DFT (r2SCAN) predicts that Sb-121 Mossbauer data on Tl2U3SbO12 (#12) has an isomer shift against InSb (Sb) of 8.01 mm/s, a quadrupole coupling (Sb) of -1.06 mm/s, a field gradient Vzz (Sb) of 2.41 ×10²¹ V/m² and a field gradient's asymmetry (Sb) of 0.46.
r2SCAN+rVV10 predicts that Sb-121 Mossbauer data on FrSbCl4 (#12) has an isomer shift against InSb (Sb) of -8.13 mm/s, a quadrupole coupling (Sb) of 6.10 mm/s, a field gradient Vzz (Sb) of -13.9 ×10²¹ V/m² and a field gradient's asymmetry (Sb) of 0.07.
r2SCAN+rVV10 predicts that Sb-121 Mossbauer data on Y6SbSe5 (#12) has an isomer shift against InSb (Sb) of 1.83 mm/s and a quadrupole coupling (Sb) of 0.21 mm/s.
r2SCAN+rVV10 predicts that Sb-121 Mossbauer data on SbBO3 (#2) has an isomer shift against InSb (Sb) of -4.87 mm/s, a quadrupole coupling (Sb) of 15.70 mm/s, a field gradient Vzz (Sb) of -35.8 ×10²¹ V/m² and a field gradient's asymmetry (Sb) of 0.14.
r2SCAN+rVV10 gives the 121Sb Mössbauer spectrum of BaGaSbS4 (P21/m) an isomer shift against InSb (Sb) of -5.30 mm/s, a quadrupole coupling (Sb) of 9.78 mm/s, a field gradient Vzz (Sb) of -22.3 ×10²¹ V/m² and a field gradient's asymmetry (Sb) of 0.31.
r2SCAN+rVV10 gives Sb-121 Mossbauer data on SbSeBr (#62) an isomer shift against InSb (Sb) of -6.68 mm/s, a quadrupole coupling (Sb) of 8.87 mm/s, a field gradient Vzz (Sb) of -20.2 ×10²¹ V/m² and a field gradient's asymmetry (Sb) of 0.12.
r2SCAN+rVV10 predicts that Sb-121 Mossbauer data on Y4SiSbTe2 (#10) has an isomer shift against InSb (Sb) of 1.62 mm/s, a quadrupole coupling (Sb) of -0.61 mm/s, a field gradient Vzz (Sb) of 1.39 ×10²¹ V/m² and a field gradient's asymmetry (Sb) of 0.14.
DFT (r2SCAN) gives Sb-121 Mossbauer data on Mn3Cr2Sb(PO4)6 (#1) an isomer shift against InSb (Sb) of 9.00 mm/s, a quadrupole coupling (Sb) of -1.09 mm/s, a field gradient Vzz (Sb) of 2.48 ×10²¹ V/m² and a field gradient's asymmetry (Sb) of 0.77.